Calculated properties

## rutile SnO2 (P42/mnm), S on O's site, net spin 1 μB at charge +1 and 0 μB at charge 0
r2SCAN results
remark: one charge is never the lowest (negative U); from an extrapolated curve; such barriers missed their lab check, and real ones can be far lower
Marcus barrier for electron capture in charge state +1: 0.18 eV
classical hole capture barrier at charge 0 from the configuration coordinate diagram: 0.04 eV
Marcus hole-capture barrier, q = 0: 0.05 eV

## silicon (111) terminated atop every surface silicon atom by hydrogen, with 5.2 hydrogen per nm² exchanged for chlorine, one impact of a neutral 50 eV Ar atom, normal incidence at 0 K, aimed 0.1 Å off the highest Si, the path missing an H 1.5 Å above the top by 0.10 Å and a top-level Si by 0.10 Å
r²SCAN molecular dynamics results
remark: one trajectory, not a mean
residual kinetic energy of the retained atoms when the run ends at 454 fs: 2.80 eV
net potential energy gained by the end of the 454 fs simulation: 12.02 eV
cumulative energy removed by heat-bath damping at the end of the run (t = 454 fs): 21.02 eV

## Si2Ta (P6222, hexagonal), vacancy-mediated Fe diffusion, replacing tantalum, with a tantalum-site vacancy as its partner
RPBE on r²SCAN geometries results
remark: the same calculation in r2SCAN missed its lab check; an upper bound; a lower path may be missing
E_a for diffusion at constant c_v: 4.96 eV

## amorphous oxide with a metal composition of In:Ga:Zn = 1:1:2, O atom (neighbours Zn at 1.93 Å (which has 4 O), Zn at 1.96 Å (4 O), In at 2.03 Å (5 O); 3.91 Å from the defect) at an O vacancy holding one H (charge +1; as H on metal; the missing O was bonded to 1 In and 2 Zn; nearest metals Zn at 1.9 Å, Zn at 1.9 Å, In at 2.8 Å, Ga at 3.2 Å and Ga at 3.4 Å)
HSE06 on r²SCAN geometries results
remark: such values missed their lab check; a learned potential made the glass
C_Q (e²qQ/h) of ¹⁷O: 5.02 MHz
η_Q: 0.61

## Al(CH3)2 adsorbed on the Al/Ru-terminated RuAl(110) surface
RPBE//rev-vdW-DF2 results
remark: the same calculation in rev-vdW-DF2 missed its lab check; some starts fell apart, so it may be short-lived
formation energy relative to Al(s), CH4(g) and H2(g): 0.32 eV

## monoclinic HfO2 (P21/c), La on Hf's site next to La on Hf's site, charge -1, spin 1/2, about C1 symmetry, nucleus: O with 2 Hf at 2.08 to 2.12 Å and 2 La at 2.38 to 2.39 Å, 2.52 Å from the atom with the most spin
r²SCAN on HSE06 geometries results
remark: this charge is never the stable one; the sign means little, as η is near 1
eQV_zz/h at the ¹⁷O nucleus: 1.27 MHz

## Mo5Si3 (I4/mcm, tetragonal), W5Si3 prototype, [001] tensile loading, all other stresses zero
r2SCAN results
relative change in volume ΔV/V_0 under 1% tensile strain: 0.5 %
relative change in volume ΔV/V_0 under 2.5% tensile strain: 1.4 %
relative change in volume ΔV/V_0 under 5% tensile strain: 2.7 %
relative change in volume ΔV/V_0 under 7.5% tensile strain: 4.0 %

## amorphous In-Ga-Zn oxide (In:Ga:Zn = 5:1:6), O atom (bonded to 2 In and 2 Zn; 2.70 Å from the defect) at interstitial H (charge -1; as H on metal; nearest metals Zn at 1.6 Å, Zn at 1.7 Å, In at 3.1 Å, In at 3.4 Å and Zn at 3.4 Å)
LAK on r²SCAN geometries results
remark: such values missed their lab check; a learned potential made the glass; usually not the lowest form at this charge; includes a lasting rearrangement of the glass
C_Q (e²qQ/h) of ¹⁷O: 4.34 MHz

## (010) β-Ga2O3 hydroxylated to 5.8 bridging and 5.8 terminal OH/nm², surface Ga atom (bonded to 5 O, and to O of the adsorbate; 1.8 Å below the adsorbate-free surface's top heavy atom) beside reacted acetylacetone (enol) (split into C5H7O2 (on Ga) and H (on O)), adsorbed at an areal density of 0.73/nm²
r²SCAN ΔSCF on r²SCAN+rVV10 geometries results
remark: its lab check passed, but had no case like this; other products may be lower
Ga 2p3/2 BE shift from the substrate signal: -0.12 eV
Ga 2p3/2 CLS in the initial-state approximation, relative to the substrate peak: -0.30 eV
Ga 2p3/2 XPS shift due to final-state effects, measured from the substrate's own peak: 0.18 eV

## substitutional Ag atom in the top layer of Mo(100)
BEEF-vdW on rescaled rev-vdW-DF2 geometries results
remark: the same calculation in rev-vdW-DF2 missed its lab check on pure metals
E_sub (Ag replacing Mo, solid Ag and Mo as references): -0.63 eV
energy of segregation from the corresponding site 4.6 Å deep to this site (negative if favorable): -2.80 eV

## reaction in which OH⁻, accompanied by N(CH3)4⁺, splits the Si–N bond of the silicon nitride model fragment Si(NHSiH3)2(NH2)-NH2 in an aqueous medium, 3 extra explicit H2O, [preassociated etchant] = 1 M, associative mechanism
ωB97M-V/C-PCM//B3LYP-D4 results
remark: this method missed its lab check; in ωB97M-V/SMD it lies below a neighboring minimum, so is no barrier from that side
relative Gibbs energy of TS2 (hydrogen transfer, 25 °C, separated reactants as zero): 22.8 kJ/mol

## AlH(CH3)2 adsorbed on Al-terminated θ-CuAl2(001) precovered with 3.8 (Cp) per nm², surface cell area 1.83 nm²
RPBE//rev-vdW-DF2 results
remark: the same calculation in rev-vdW-DF2 missed its lab check on clean surfaces; the surface itself rearranges; an adsorbed state may be short-lived; the search may have missed a lower arrangement of the layer
ΔE_ads (negative for stable adsorption): -0.13 eV

## conversion of the ring species cyclo[CCCH2CH2CCCHCH]* to cyclo[CCCH2CHCCCHCH]* with release of H* onto Ir(100)
optB88-vdW//rev-vdW-DF2 results
remark: not checked against measurements
Δ_rE for separately adsorbed species: 0.00 eV

## Si-C scission in SiF3-C2H5 by H3O⁺-mediated hydrolysis in water, modelling a low-k film before or after plasma exposure, 3 extra explicit H2O, [etchant] = 1 M, associative pathway
DLPNO-CCSD(T)/CBS//B3LYP-D4 plus ωB97M-V/SMD solvation results
remark: this method missed its lab check; in ωB97M-V/SMD it lies below a neighboring minimum, so is no barrier from that side; probably too high, as the hydronium must stay beside the bond
Gibbs free energy of the first transition state (Si-O bond formation) relative to the separated reactants at 25 °C: 74.0 kJ/mol

## CH3F adsorbed on Rh(100)
rev-vdW-DF2 results
remark: this method missed its lab check
ΔE_ads (negative for stable adsorption): -0.24 eV
E_f [CH4(g)/HF(g)/H2(g) reference]: 0.87 eV

## isolated Br atom on a free-standing pristine graphene sheet
HSE06-D3(BJ) on r²SCAN+rVV10 geometries results
remark: r2SCAN+rVV10 missed the one such barrier measured; bonds of the sheet break open; may not be converged; partly strain, at r2SCAN+rVV10's lattice constant
energy at the permeation saddle point (free-atom limit taken as zero): 14.83 eV
permeation transition-state energy relative to ½ Br2: 15.98 eV

## ZrO2:(Sr,Ta) in the polar Pca2₁ phase, on 6.25% and 12.5% of cation sites respectively, no applied stress, one quasirandom Zr26Ta4Sr2O64 supercell, single-domain homogeneous reversal by way of the T phase (P4_2/nmc)
r²SCAN+rVV10 results
remark: this method missed its lab check; probably an upper bound; the tetragonal structure is distorted; real films switch at far lower fields
forward intrinsic coercive field (maximum-slope estimate from the switching path): 9.5 MV/cm
homogeneous-switching coercive field from the path's steepest slope, backward: 8.7 MV/cm

## α-cristobalite SiO2(101) with 4.9 single silanols per nm², etch step (*O)3SiF + H2O(g) → (*O)2SiF(OH) + *OH (H2O breaking the Si-O back bond; biaxially strained by -4%), 1.50 nm² cell
r²SCAN+rVV10 results
Si–O distance of the newly created bond at the product geometry: 1.63 Å
O–H distance of the newly created bond at the product geometry: 0.97 Å

## (110) surface of CuCl, ligand transfer Cl* + Sn(acac)2 → acac* + SnCl(acac), which hands acac to a top Cu atom (originally bonded to 3 Cl), 1.60 nm² surface cell
r²SCAN+rVV10 results
remark: the whole slab distorted, so it may not be the real surface
change in zero-point energy on adsorption, before reaction: 0.02 eV

## gaseous RhOCl2, name: dichlorooxorhodium
binary-encounter-Bethe (BEB) theory on G0W0 levels//ωB97X-D3(BJ) results
remark: not checked against measurements
total electron-impact ionization cross section Q_ion(100 eV): 12.9 Å²
total electron-impact ionization cross section Q_ion(200 eV): 10.5 Å²
total electron-impact ionization cross section Q_ion(500 eV): 6.30 Å²
total electron-impact ionization cross section Q_ion(1000 eV): 3.85 Å²

## surface step W(CH3)6* → W(CH3)5* + CH3* on Si-terminated tetragonal WSi2(112) with a preadsorbed Cl coverage of 6.4 nm⁻², surface cell area 1.24 nm²
RPBE//rev-vdW-DF2 results
remark: the layer has a lower arrangement that the search missed; the surface itself rearranges; the layer rearranges into a higher form than its reference, and a lower one may exist; may include a further rebuilding of the surface; any barrier to entering the layer is left out; no saddle, as the path falls straight to the products; further bonds break past the saddle
apparent barrier along the proposed path, referenced to the gas-phase reactant: 1.24 eV

## gas-phase dissociative ionization e⁻ + Zr(NMe2)2(OH) → Zr(NMe2)(OH) + NMe2⁺ (rearranged) + 2 e⁻
B2GP-PLYP-D3(BJ)//ωB97X-D3(BJ) results
remark: not checked against measurements; a ground state's spin is unsure
thermodynamic threshold (T = 0 K): 9.83 eV

## bare W(110), C atom (bonded to 3 H and C; 2.8 Å above the adsorbate-free surface's top heavy atom) of intact adsorbed ZnEt2, coverage 0.88 per nm²
r²SCAN ΔSCF on r²SCAN+rVV10 geometries results
remark: its lab check passed, but had no case like this; at best metastable, as a reacted form is lower
C 1s BE (vs. E_F, one-point calibration to experiment): 284.38 eV

## amorphous Ga-Zn oxide (Ga:Zn = 1:5), Zn atom (with a share of the trapped electrons; neighbours O at 1.95, 1.97 and 2.06 Å; nearest metal Zn at 2.52 Å; 4.14 Å from the defect) at interstitial H (charge -1; as a hydroxyl; nearest metals Zn at 2.3 Å, Zn at 2.4 Å, Zn at 2.6 Å, Ga at 2.6 Å and Zn at 2.6 Å)
HSE06 on r²SCAN geometries results
remark: such values missed their lab check; a learned potential made the glass; metals trap two of the electrons, and in HSE06 such forms are almost never as stable as charge +1; includes a lasting rearrangement of the glass
nuclear quadrupole coupling constant C_Q of ⁶⁷Zn: 16.3 MHz
η_Q: 0.77

## α-Al2O3 (R-3c, rhombohedral), Ru dopant on an Al site, charge +2, spin 3/2, about C3 symmetry, nucleus: Ru with 6 O at 1.89 to 1.96 Å, part of the defect and with the most spin
DD-PBE0 on HSE06 geometries results
remark: transition-metal guests' couplings missed their lab check; the orbital term is left out, and may be large
A_iso(¹⁰¹Ru): 78.0 MHz
¹⁰¹Ru anisotropic hyperfine constant b (A∥ = a + 2b): -0.25 MHz

## a bilayer of H-WSTe (S-W-Te from the bottom) on H-WSTe (Te-W-S from the bottom) in AbA CbC stacking, sites lettered from the bottom, anions in capitals
optB86b-vdW results
remark: not checked against measurements; sensitive to the choice of valence shells
relative energy with respect to AbA BaB stacking: -2.47 meV per unit cell
van der Waals gap (distance between facing atomic planes): 2.953 Å

## polar orthorhombic (Pca21) Hf0.5Zr0.5O2 with Sc on 9.38% of the cation sites and P on 9.38% of the cation sites, stress-free, one quasi-random Hf13Zr13Sc3P3O64 cell, single domain, axis 1 the long one and 3 along the polarization as counted from fluorite
PBEsol results
remark: not checked against measurements
d33: 2.1 pm/V
d31: -3.7 pm/V
d32: -3.5 pm/V
d15: -1.3 pm/V
d24: 11.8 pm/V
thin-film piezoelectric coefficient d33,f along c, substrate-clamped: -0.50 pm/V

## a Si vacancy near the interface of SiO2 on Si(111), 1.9 Å into the Si from interface 1, at a site bonded to 4 Si
r2SCAN results
remark: one site in one model; a nearby site is lower; a lower state of another sort isn't counted; the carrier is trapped on other atoms nearby; the same calculation in HSE06 missed its lab check
disproportionation energy U_eff for 2 D^q → D^(q+1) + D^(q−1), q = -1: -0.03 eV

## gallium–oxygen bond rupture by H2O2 in water, with the oxygen–oxygen bond preserved, for the Ga(OH)2(H2O)–OSi(OH)3 cluster representing gallium silicate, plus 3 explicit H2O, etchant conc. 1 M, route beginning with attachment of the incoming group to the metal
ωB97M-V/SMD//B3LYP-D4 results
remark: this method missed its lab check; includes the metal's uptake of water; the metal may hold too few waters; forms with a further bridge, which can be much lower, were left out
relative Gibbs energy of the pre-reactive complex (25 °C, separated reactants as zero): -8.5 kJ/mol
Gibbs free energy of the first transition state (Ga-O bond formation) relative to the separated reactants at 25 °C: 10.8 kJ/mol
Gibbs free energy at 25 °C of intermediate Int1 (after the metal binds a new ligand other than water, before bond cleavage) referenced to the infinitely separated reactants: 2.4 kJ/mol
free energy at 25 °C of the second activated complex (2 hydrogen transfers) relative to the sum of the individual reactant free energies: 18.1 kJ/mol
second-intermediate free energy referenced to the free reactants (bond not yet broken, entering group other than water bonded to the metal, 25 °C): -0.8 kJ/mol
TS3 Gibbs energy vs. free reactants (2 H transfers, 25 °C): 30.7 kJ/mol

## solid Ti(C5H4tBu)(C5H7N2)Cl2 (C5H7N2 has SMILES Cc1cc(C)[n-]n1), P-1 molecular crystal with 2 formula units in the primitive unit cell
rev-vdW-DF2 results
mean bond length ⟨d(Ti–Cl)⟩: 2.308 Å
mean bond length ⟨d(Ti–N)⟩: 2.009 Å
mean bond length ⟨d(Ti–C)⟩: 2.375 Å
shortest intermolecular C···H distance: 2.60 Å
shortest intermolecular carbon–carbon contact distance: 3.23 Å
shortest intermolecular Cl···H distance: 2.78 Å

## RhCl(CO)2* → RhCl(CO)* + CO* on CH3-precovered (5.9 nm⁻²) Al/Rh-terminated RhAl(110), surface cell area 1.01 nm²
RPBE//rev-vdW-DF2 results
remark: any barrier to entering the layer is left out
energy of the activated complex relative to the reactant in the gas phase: -0.32 eV

## amorphous oxide with a metal composition of In:Ga:Zn = 1:3:6, O atom (bonded to 2 Ga and 2 Zn; 2.98 Å from the defect) at an O vacancy holding one H (charge +1; as H on metal; the missing O was bonded to 2 Ga and 2 Zn; nearest metals Zn at 1.8 Å, Ga at 1.9 Å, Ga at 2.4 Å, Zn at 2.4 Å and Ga at 3.5 Å)
r2SCAN results
remark: such values missed their lab check; a learned potential made the glass
C_Q (e²qQ/h) of ¹⁷O: -2.00 MHz
η_Q: 0.53